DFT results

## C (Fd-3m), in uniaxial strain normal to (110), lateral lattice held
r²SCAN results
separation of the neighboring carbon atoms pulled apart most under tensile loading to 15% strain: 1.706 Å
separation of the neighboring carbon atoms pulled apart most under tensile loading to 18% strain: 1.743 Å